Simulation summary

## Ca2AuSb (Cmcm)
r2SCAN+rVV10 results
enthalpy of formation: -0.9 eV atom⁻¹

## Sr2BC2N2(CN) (P1)
DD-r2SCANH with spin-orbit coupling results
calculated electronic band gap: 1.9 eV